First-principles data

Formula, System, Functional, Remark, Result
in-plane Cu diffusion along the coincidence interface between Rh(111) and Si-terminated 3C-SiC(111), "matched at 4:3 surface cells, rotated by 30°, SiC strained by 0.7% and 0.7%", RPBE, the same calculation in r2SCAN missed its lab check; an idealized interface, ΔE_sub of Cu relative to the most stable Cu state there 0.00 eV; E(Cu_Rh + V_Rh pair) − E(most stable Cu state there) 1.44 eV
Cu diffusion in bulk Ru, -, DFT-PBEsol, the same calculation in r2SCAN missed its lab check, ΔE_sub of Cu relative to the most stable Cu state there 0.00 eV; E(Cu_Ru + V_Ru pair) − E(most stable Cu state there) 2.83 eV